First-principles data

Compound & Space group & Case & Method & low-frequency dielectric constant used as input to AMSET & Effective POP energy [meV] \\
\hline
ordered GeTe0.75Se0.25 & R3m & temperature: 900, bands: hse06, carriers: electrons, doping: 19 & phonons at Γ and the response to a field (r2SCAN+rVV10) & 82.0 & 20 \\
Cs2PtIr2Te6 & P-31m & temperature: 300, bands: hse06, carriers: holes, doping: 19 & phonons at Γ and the response to a field (r2SCAN+rVV10) & 12.3 & 10 \\